Calculated properties

Q: What does HSE06 on r2SCAN geometries give for a Ga atom (bonded to 5 O; to 4 O without the defect; 2.47 Å from the defect) at interstitial H (charge -1; as a hydroxyl; nearest metals Ga at 2.5 Å, In at 2.7 Å, Ga at 3.1 Å, In at 3.2 Å and Ga at 3.2 Å) in amorphous In-Ga oxide (In:Ga = 1:2) (remark: such values missed their lab check; a learned potential made the glass; the structure isn't a minimum in HSE06; metals trap two of the electrons, and in HSE06 such forms are almost never as stable as charge +1; includes a lasting rearrangement of the glass)?
A: The ⁷¹Ga C_Q is 14.2 MHz.

Task: estimate the HSE06 on r2SCAN geometries result for a Ga atom (bonded to 4 O; 3.80 Å from the defect) at an O vacancy holding two H (charge +2; as one H on metal and a hydroxyl; the missing O was bonded to 3 Ga; nearest metals Ga at 1.9 Å, Ga at 2.0 Å, Ga at 2.1 Å, Zn at 3.0 Å and Ga at 3.1 Å) in non-crystalline Ga-Zn oxide of metal composition Ga:Zn = 5:1 (remark: such values missed their lab check; a learned potential made the glass).
Answer: ⁷¹Ga C_Q 14.8 MHz

Task: estimate the r2SCAN result for a Ga atom (bonded to 4 O; 2.39 Å from the defect) at interstitial H (charge +1; as a hydroxyl; nearest metals Ga at 2.3 Å, Ga at 2.4 Å, Zn at 2.5 Å, Zn at 2.6 Å and Ga at 3.1 Å) in a-InGaZnO (In:Ga:Zn = 1:4:1) (remark: such values missed their lab check; a learned potential made the glass).
Answer: ⁷¹Ga C_Q -7.4 MHz and electric-field-gradient (EFG) asymmetry η 0.70

Q: What does LAK on r2SCAN geometries give for a Ga atom (bonded to 4 O at 1.82 to 1.84 Å) in a-InGaZnO (In:Ga:Zn = 2:3:1) (non-defective cell, melt-quench realization 6) (remark: such values missed their lab check; a learned potential made the glass)?
A: The ⁷¹Ga C_Q is 18.7 MHz.

Task: estimate the LAK on r2SCAN geometries result for a Ga atom (bonded to 4 O; 3.22 Å from the defect) at interstitial H (charge -1; as H on metal; nearest metals Ga at 1.6 Å, Zn at 1.8 Å, Ga at 3.0 Å, Ga at 3.1 Å and Ga at 3.2 Å) in amorphous Ga-Zn oxide (Ga:Zn = 2:1) (remark: such values missed their lab check; a learned potential made the glass; usually not the lowest form at this charge; includes a lasting rearrangement of the glass).
Answer: ⁷¹Ga C_Q 15.7 MHz

Task: estimate the LAK on r2SCAN geometries result for a Ga atom (bonded to 5 O; 3.56 Å from the defect) at an O vacancy holding one H (charge +1; as H on metal; the missing O was bonded to 2 In and 1 Ga; nearest metals In at 1.9 Å, Ga at 2.0 Å, In at 2.5 Å, In at 3.4 Å and In at 3.4 Å) in non-crystalline In-Ga oxide of metal composition In:Ga = 2:1 (remark: such values missed their lab check; a learned potential made the glass).
Answer: ⁷¹Ga C_Q 13.9 MHz

Q: What does LAK on r2SCAN geometries give for a Ga atom (bonded to 4 O at 1.81 to 1.94 Å) in a-InGaZnO (In:Ga:Zn = 1:2:1) (non-defective cell, melt-quench realization 5) (remark: such values missed their lab check; a learned potential made the glass)?
A: The ⁷¹Ga C_Q is 24.6 MHz.

Q: What does r2SCAN give for a Ga atom (bonded to 4 O; to 5 O without the defect; 3.20 Å from the defect) at interstitial H (charge -1; as H on metal; nearest metals Zn at 1.6 Å, Zn at 1.8 Å, Ga at 3.1 Å, Ga at 3.2 Å and Zn at 3.3 Å) in non-crystalline Ga-Zn oxide of metal composition Ga:Zn = 1:1 (remark: such values missed their lab check; a learned potential made the glass; usually not the lowest form at this charge)?
A: The ⁷¹Ga C_Q is 35.1 MHz and the electric-field-gradient (EFG) asymmetry η is 0.16.

Task: estimate the r2SCAN result for a Ga atom (bonded to 5 O; 2.65 Å from the defect) at interstitial H (charge -1; as a hydroxyl; nearest metals Ga at 2.2 Å, Ga at 2.3 Å, Ga at 2.3 Å, Ga at 2.6 Å and Ga at 2.7 Å) in amorphous In-Ga oxide (In:Ga = 1:5) (remark: such values missed their lab check; a learned potential made the glass; metals trap two of the electrons, and in HSE06 such forms are almost never as stable as charge +1; includes a lasting rearrangement of the glass).
Answer: ⁷¹Ga C_Q -14.4 MHz and electric-field-gradient (EFG) asymmetry η 0.82

Q: What does r2SCAN with semicore states give for a Ga atom (bonded to 6 O at 1.86 to 2.21 Å) in amorphous Ga2O3 (defect-free, quenched sample 5) (remark: such values missed their lab check; a learned potential made the glass)?
A: The ⁷¹Ga C_Q is -18.7 MHz.

Task: estimate the r2SCAN result for a Ga atom (bonded to 4 O; 2.88 Å from the defect) at an O vacancy (charge 0; the missing O was bonded to 3 In and 1 Zn; nearest metals In at 1.8 Å, In at 2.1 Å, Zn at 2.4 Å, In at 2.4 Å and Ga at 2.9 Å) in a-InGaZnO (In:Ga:Zn = 3:1:1) (remark: such values missed their lab check; a learned potential made the glass).
Answer: ⁷¹Ga C_Q -13.2 MHz and electric-field-gradient (EFG) asymmetry η 0.34

Q: What does HSE06 on r2SCAN geometries give for a Ga atom (neighbours O at 1.82, 1.93, 2.00 and 2.15 Å; H at 1.62 Å; nearest metal In at 2.92 Å; 1.62 Å from the defect) at an O vacancy holding one H (charge +1; as H on metal; the missing O was bonded to 2 In, 1 Ga and 1 Zn; nearest metals Ga at 1.8 Å, Zn at 2.1 Å, In at 2.2 Å, In at 2.5 Å and In at 3.4 Å) in a-InGaZnO (In:Ga:Zn = 3:2:1) (remark: such values missed their lab check; a learned potential made the glass)?
A: The ⁷¹Ga C_Q is -30.4 MHz and the electric-field-gradient (EFG) asymmetry η is 0.17.